Calculated properties

Compound & Space group & System & Method & Result \\
\hline
TiSnTeSSe2 & - & 2D form & PBE & mean distance to the closest neighbouring atom 2.572 Å; thickness d from the bottommost to the topmost atom 3.671 Å; a 7.474 Å; lattice constant b 7.618 Å; average distance between S and its 2 nearest neighbours 2.447 Å; average distance between Te and its 2 nearest neighbours 2.872 Å \\
TaW & Cmmm & (010) surface plane, 6.9 Å thick film & PBE & work function φ 4.8 eV \\